At the r2SCAN level, monoclinic ZrO2 (+2.25% shear strain between [100] and [010]) shows an electron effective mass m* of 1.58 m_0. According to PBEsol, ZnGaNO [Pca21] has an electron effective mass m* of 0.16 m_0. According to MS0, Pb3ZnS4 [Pmm2] has an electron effective mass m* of 0.25 m_0. At the r²SCAN+rVV10 level, NaLi3Nb4O12 [Im-3m] (remark: doubtful) shows an electron effective mass m* of 0.42 m_0. At the r2SCAN level, NaLiSc2S4 [P3m1] (-4.5% biaxial strain in the (0001) plane) shows an electron effective mass m* of 0.70 m_0. According to r2SCAN, orthorhombic ordered Cd0.2Zn0.8S0.4Se0.6 [Imm2] (-3% biaxial strain in the (100) plane, other dimensions held) has an electron effective mass m* of 0.16 m_0. At the LDA level, BiSeI [P21/m] (+1% biaxial strain in the (100) plane) shows an electron effective mass m* of 0.22 m_0. At the HSE06 level, tetragonal GdSbO4 [I41/a] shows an electron effective mass m* of 0.41 m_0. According to mBJ, ZnLa2PbO6 [R-3] has an electron effective mass m* of 0.79 m_0. According to PBEsol, triclinic Ge4RuP4 [P1] (-2.25% uniaxial strain along [100]) has an electron effective mass m* of 0.22 m_0. According to LDA, triclinic C6H6N4O2 [P-1] (at 2 GPa) (remark: doubtful) has an electron effective mass m* of 2.57 m_0. According to AM05, monoclinic Ca4H6BrCl [C2/m] (remark: doubtful) has an electron effective mass m* of 0.72 m_0. At the PBEsol level, wurtzite-stannite MgCu2SiSe4 (+1% uniaxial strain along [010]) shows an electron effective mass m* of 0.12 m_0. According to rev-vdW-DF2, SnC2O4 [C2/c] (remark: doubtful) has an electron effective mass m* of 4.20 m_0. According to TM, monoclinic PbCd3S4 [Pm] (remark: doubtful: it relaxed to a cell whose proportions differ from the given one's by over 8%) has an electron effective mass m* of 0.37 m_0. According to rVV10, triclinic C20H10N2 [P-1] (at 6 GPa) (remark: doubtful: the cell isn't fully relaxed) has an electron effective mass m* of 1.96 m_0.